Simulation summary

At the PET-MAD-S 1.6 (machine-learned potential) level, Mo substituting for Hf in Ta2Hf2CN3 (space group P-6m2) (1 in 8) shows a ΔE_sub of 2.42 eV.

At the DFT (PBEsol) level, a (112̄0)-oriented surface of Si₂CGe (space group R3m, no. 160) (6.8 Å film) shows a mean nearest-neighbor separation of 2.053 Å, an extent of the slab's atomic coordinates along the surface normal of 6.828 Å and a shortest interatomic distance of 1.796 Å.